DFT results

## tetrataenite (FeNi)
MACE-MPA-0 (machine-learned potential) results
remark: doubtful: the cell and its end members may not have kept one structure
ΔH_mix from the Fm3̄m end members Fe and Ni: -110.2 meV atom⁻¹

## L12 Fe₃Ni
MACE-MPA-0 (machine-learned potential) results
remark: doubtful: the cell and its end members may not have kept one structure
ΔH_mix from the Fm3̄m end members Fe and Ni: -45.73 meV atom⁻¹